DFT results

Crystal; Space group; Theory; Mixing enthalpy with respect to Pmn21 Ge₂SSe and Pmn21 Ge₂STe [meV/atom]; mh* (harmonic average over directions) [m_e]
Ge₈S₄Te₃Se; Cm, no. 8; rev-vdW-DF2; 4.742; 0.233